First-principles data

| crystal | space group | method | result |
|---|---|---|---|
| Pt6RhSb | P4/mmm | DFT (r2SCAN) | density of states at the Fermi level 1.01 per eV per atom |
| AcCuLaO4 | I4mm | r2SCAN+U | maximum spin moment within an atomic sphere 0.60 μB |